the gas-phase dissociation Mo(acac)2⁻ (rearranged) → Mo(acac) + acac⁻, acac: acetylacetonato
functional: ωB97M-V//ωB97X-D3(BJ)
remark: not checked against measurements; a ground state's spin is unsure
reaction energy for dissociation at 0 K: 3.31 eV

the gas-phase dissociation SiH(OH)⁻ → Si(OH)⁻ + H
functional: ωB97M-V//ωB97X-D3(BJ)
remark: not checked against measurements
reaction energy for dissociation at 0 K: 3.08 eV

gas-phase dissociation HiPr-fmd⁺ → (CH3)2CHNCHNH + iPr⁺, parent molecule: N,N'-diisopropylformamidine
functional: ωB97M-V//ωB97X-D3(BJ)
remark: not checked against measurements
reaction energy for dissociation at 0 K: 2.81 eV

dissociation of gaseous BHFCl⁺ into BHF and Cl⁺
functional: ωB97M-V//ωB97X-D3(BJ)
remark: not checked against measurements
reaction energy for dissociation at 0 K: 6.45 eV

gas-phase dissociation Ti(GeH3)Cl3⁺ (rearranged) → TiCl3 + GeH3⁺
functional: ωB97M-V//ωB97X-D3(BJ)
remark: not checked against measurements
reaction energy for dissociation at 0 K: 1.46 eV

gas-phase dissociation Ti(CF3)(OMe)3⁺ → Ti(CF3)(OMe)2⁺ (rearranged) + OCH3
functional: ωB97M-V//ωB97X-D3(BJ)
remark: not checked against measurements
reaction energy for dissociation at 0 K: 1.22 eV

gas-phase dissociation GeCl3(NEt2)⁺ → GeCl2(NEt2)⁺ + Cl
functional: ωB97M-V//ωB97X-D3(BJ)
remark: not checked against measurements; the ion is at best metastable
reaction energy for dissociation at 0 K: 2.75 eV

the gas-phase dissociation TiH3(SH)⁻ → TiH3 + SH⁻
functional: ωB97M-V//ωB97X-D3(BJ)
remark: not checked against measurements
reaction energy for dissociation at 0 K: 2.86 eV

reaction RuS2⁺(g, rearranged) → RuS(g) + S⁺(g)
functional: ωB97M-V//ωB97X-D3(BJ)
remark: not checked against measurements; unsure, as CCSD(T) disagrees; spin-contaminated
reaction energy for dissociation at 0 K: 6.43 eV

bond cleavage in gaseous HfCl4(AsH3)⁻ yielding HfCl3(AsH3)⁻ and a neutral Cl atom
functional: ωB97M-V//ωB97X-D3(BJ)
remark: not checked against measurements; a ground state's spin is unsure
reaction energy for dissociation at 0 K: 5.19 eV

gas-phase dissociation ZrCpCl2⁺ → ZrCpCl + Cl⁺
functional: ωB97M-V//ωB97X-D3(BJ)
remark: not checked against measurements
reaction energy for dissociation at 0 K: 11.25 eV

the gas-phase dissociation HfCpCl3⁺ → HfCl3⁺ + Cp
functional: ωB97M-V//ωB97X-D3(BJ)
remark: not checked against measurements
reaction energy for dissociation at 0 K: 3.01 eV

bond cleavage in gaseous GeCl2(C2H4)⁻ yielding GeCl(C2H4)⁻ and a neutral Cl atom
functional: ωB97M-V//ωB97X-D3(BJ)
remark: not checked against measurements
reaction energy for dissociation at 0 K: 3.08 eV

gas-phase dissociation Si(nPr)Cl⁺ → Si(nPr)⁺ + Cl
functional: ωB97M-V//ωB97X-D3(BJ)
remark: not checked against measurements
reaction energy for dissociation at 0 K: 2.89 eV

gas-phase dissociation Ru(CO)4(NCMe)⁺ → Ru(CO)3(NCMe)⁺ + CO, NCMe: acetonitrile
functional: ωB97M-V//ωB97X-D3(BJ)
remark: not checked against measurements; far from the other functionals
reaction energy for dissociation at 0 K: 0.90 eV

gas-phase dissociation Sn(SMe)4⁻ → Sn(SMe)3 + SMe⁻
functional: ωB97M-V//ωB97X-D3(BJ)
remark: not checked against measurements
reaction energy for dissociation at 0 K: 2.14 eV

gas-phase dissociation SiMe3(NHMe)⁺ → SiMe2(NHMe)⁺ + CH3
functional: ωB97M-V//ωB97X-D3(BJ)
remark: not checked against measurements
reaction energy for dissociation at 0 K: 1.33 eV

bond cleavage in gaseous OsF2⁻ yielding OsF⁻ and a neutral F atom
functional: ωB97M-V//ωB97X-D3(BJ)
remark: not checked against measurements
reaction energy for dissociation at 0 K: 5.97 eV

AlCl + SH⁺ product channel in the gas-phase dissociation of AlCl(SH)⁺
functional: ωB97M-V//ωB97X-D3(BJ)
remark: not checked against measurements
reaction energy for dissociation at 0 K: 4.86 eV

gas-phase dissociation SnH(OMe)3⁻ → SnH(OMe)2⁻ + OCH3
functional: ωB97M-V//ωB97X-D3(BJ)
remark: not checked against measurements
reaction energy for dissociation at 0 K: 1.33 eV

Hf⁺ + Cl dissociation channel of isolated HfCl⁺
functional: ωB97M-V//ωB97X-D3(BJ)
remark: not checked against measurements; includes a large, rough spin-orbit shift; spin-contaminated; an atom's spin-orbit lowering may be too small
reaction energy for dissociation at 0 K: 4.55 eV

dissociation of gas-phase IrO2Cl2⁺ into IrO2Cl⁺ and Cl
functional: ωB97M-V//ωB97X-D3(BJ)
remark: not checked against measurements; unsure, as CCSD(T) disagrees
reaction energy for dissociation at 0 K: 1.77 eV

gas-phase dissociation HfCp2(OMe)2⁺ → HfCp2(OMe)⁺ + OCH3
functional: ωB97M-V//ωB97X-D3(BJ)
remark: not checked against measurements
reaction energy for dissociation at 0 K: 2.07 eV

the gas-phase dissociation ZnH(SH)⁻ → ZnH⁻ + SH
functional: ωB97M-V//ωB97X-D3(BJ)
remark: not checked against measurements
reaction energy for dissociation at 0 K: 2.97 eV

dissociation of gas-phase AsOBr⁺ into AsO⁺ and Br
functional: ωB97M-V//ωB97X-D3(BJ)
remark: not checked against measurements
reaction energy for dissociation at 0 K: 0.69 eV

reaction TaCl2Br3⁺(g, rearranged) → TaCl2Br2(g) + Br⁺(g)
functional: ωB97M-V//ωB97X-D3(BJ)
remark: not checked against measurements
reaction energy for dissociation at 0 K: 4.98 eV

gas-phase reaction CF3OCHF2⁻ (weakly bound complex) → CHF2O⁻ + CF3, parent molecule: difluoromethyl trifluoromethyl ether
functional: ωB97M-V//ωB97X-D3(BJ)
remark: not checked against measurements
reaction energy for dissociation at 0 K: 1.23 eV

the gas-phase dissociation GeCl4(PMe3)⁻ → GeCl3(PMe3)⁻ (as loosely held pieces) + Cl
functional: ωB97M-V//ωB97X-D3(BJ)
remark: not checked against measurements
reaction energy for dissociation at 0 K: 1.71 eV

the gas-phase dissociation CH2=NH⁺ → CH2⁺ + NH, parent molecule: methanimine
functional: ωB97M-V//ωB97X-D3(BJ)
remark: not checked against measurements
reaction energy for dissociation at 0 K: 7.20 eV

gas-phase fragmentation of the ZrOCl2⁻ anion to O⁻ and neutral ZrCl2
functional: ωB97M-V//ωB97X-D3(BJ)
remark: not checked against measurements
reaction energy for dissociation at 0 K: 8.09 eV

gas-phase dissociation SiPh(OMe)2⁺ → Si(OMe)2 + Ph⁺
functional: ωB97M-V//ωB97X-D3(BJ)
remark: not checked against measurements
reaction energy for dissociation at 0 K: 4.52 eV

Sc(NH2)2⁻(g) → Sc(NH2)⁻(g) + NH2(g)
functional: ωB97M-V//ωB97X-D3(BJ)
remark: not checked against measurements
reaction energy for dissociation at 0 K: 3.99 eV